Calculated properties

| Formula | Symmetry | Case | Functional | Remark | Conduction band minimum below the vacuum level [eV] |
|---|---|---|---|---|---|
| AlSc₂N₃ | #139 | (001) face, 6.5-Å-thick slab | DFT (LDA) | - | 2.68 |
| WSSe | - | 2D form | DFT-PBE | doubtful | 3.95 |